Calculations on Zr on Hf's site next to a vacancy of O in monoclinic HfO2 (space group P21/c) (charge +2, on the O site with 3 Hf at 2.04 to 2.14 Å) with DFT-r2SCAN (remark: such values missed their lab check) yield an initial-state O 1s binding-energy shift from the perfect crystal (one atom 3.1 Å from the defect's centre, the lower in value of 2 sorts there) of 0.42 eV, an initial-state O 1s binding-energy shift from the perfect crystal (one atom 3.1 Å from the defect's centre, the higher in value of 2 sorts there) of 0.60 eV, an initial-state O 1s binding-energy shift from the perfect crystal (one atom 3.2 Å from the defect's centre, the lower in value of 2 sorts there) of 0.56 eV, an initial-state O 1s binding-energy shift from the perfect crystal (one atom 3.2 Å from the defect's centre, the higher in value of 2 sorts there) of 0.93 eV, an initial-state O 1s binding-energy shift from the perfect crystal (one atom 3.3 Å from the defect's centre) of 0.39 eV and an initial-state O 1s binding-energy shift from the perfect crystal (one atom 4.2 Å from the defect's centre) of 0.34 eV.

With DFT-HSE06, we obtain for wurtzite-type ZnO containing Sn at 4.17% of cation sites and charge-balancing cation vacancies at 4.17% of cation sites (stress-free, one quasi-random Zn44Sn2O48 cell, single domain) (remark: the same calculation in r2SCAN+rVV10 missed its lab check) a piezoelectric constant d33 of 21.0 pm/V, a piezoelectric constant d31 of -7.2 pm/V, a piezoelectric constant d15 of -9.4 pm/V and a piezoelectric constant d33,f of a clamped film (along c) of 12.49 pm/V.